Calculated properties

Crystal; Space group; Theory; Result
C54 Ge2Ti; -; r²SCAN; "average phonon frequency of the Ti atoms 236 1/cm; average phonon frequency of the Ge atoms 160 1/cm"
Mg2TaN3; Cmc21; r²SCAN; "average phonon frequency of the Mg atoms 314 1/cm; average phonon frequency of the Ta atoms 186 1/cm; average phonon frequency of the N atoms 550 1/cm"
Hg2Se3Zn; Cc, no. 9; r2SCAN+rVV10; "phonon band center 119 1/cm; Debye characteristic temperature from the first moment of the phonon spectrum 228 K; largest phonon DOS gap 8 1/cm; vibrational zero-point energy 22.1 meV/atom; specific heat capacity at constant volume cV (T = 298 K) 0.205 J/g·K"
AuBa5I5; C2/m, no. 12; r2SCAN+rVV10; "phonon band center 67 1/cm; Debye characteristic temperature from the first moment of the phonon spectrum 128 K; largest phonon DOS gap 0 1/cm; vibrational zero-point energy 12.5 meV/atom; specific heat capacity at constant volume cV (T = 298 K) 0.179 J/g·K"
monoclinic MoO6Sm2; -; r²SCAN; "average phonon frequency of the Sm atoms 138 1/cm; average phonon frequency of the Mo atoms 285 1/cm; average phonon frequency of the O atoms 430 1/cm"
Al2S3; I41/amd; r²SCAN; "average phonon frequency of the Al atoms 291 1/cm; average phonon frequency of the S atoms 271 1/cm"
D03 AlCu3; -; r²SCAN; "average phonon frequency of the Cu atoms 155 1/cm; average phonon frequency of the Al atoms 273 1/cm"
Y2Bi4S9; P-3c1; r2SCAN+rVV10; "average phonon frequency of the Y atoms 138 1/cm; average phonon frequency of the Bi atoms 76 1/cm; average phonon frequency of the S atoms 202 1/cm"